Calculated properties

Fe$_{3}$Al$_{2}$Si (P6$_{3}$/mmc) / DFT (PBEsol) / bulk modulus K 189 GPa
Ga$_{4}$Al$_{2}$P$_{3}$Sb$_{3}$ (P3m1), V$_{\mathrm{Ga}}$[0] (site 2 of 4), supercell of 36 atoms / DFT (r2SCAN) (remark: doubtful: the moment doesn't fit the electron count, so bands are partly filled on this k-mesh) / total spin moment per cell 0.734 μ_B / largest single-site spin moment (m$_{max}$) 0.071 μ_B